DFT results

With r2SCAN, we obtain for a (310)-oriented surface of FeCo4Al (space group C2/m) an E_surf of 2.3 J/m². With r2SCAN+U, we obtain for a (10-11)-oriented surface of vanadium dioxyfluoride (space group P3121) an E_surf of 0.3 J/m². With r2SCAN+rVV10, we obtain for BaBe2As2 (space group I4/mcm) a B0 of 47 GPa. Calculations on Cu2AuAl3O6 (space group P-3m1) with r2SCAN yield a heat of formation of -2.2 eV atom⁻¹. With r2SCAN+rVV10, we obtain for (N2O)(PF5)7 (space group P3m1) a volume per atom of 13 Å³/atom. Calculations on a (010)-oriented surface of Co7Ge2 (space group Cmcm) (slab: large) with r2SCAN yield a F adsorption energy (r2SCAN) of -0.74 eV. With r2SCAN, we obtain for the (110) surface of Ta2Nb3Re5 (space group P4/mmm) an E_surf of 3.3 J/m². Calculations on Sn2TeSe3 (space group R-3m) with HSE06 yield a calculated smallest direct band-gap energy Eg,dir of 0.22 eV and a calculated band gap with SOC of 0.14 eV. With r2SCAN+U, we obtain for CaFe2Sb2(PO4)6 (space group R-3) a net magnetization of 0.0 μB/atom. With r2SCAN, we obtain for Sr3Sc2Te2O12 (space group R-3) a net magnetization of 0.0 μB/atom. Calculations on strontium orthoborate (space group R-3c) with a calculation of Ce³⁺'s light (r2SCAN+U ΔSCF and a learned potential's force constants) yield a bandwidth of each component of the Ce³⁺ emission doublet at 300 K of 256 meV. Calculations on Be2PoTe (space group Pna21) with r2SCAN yield an optical dielectric constant calculated with r2SCAN of 7.51.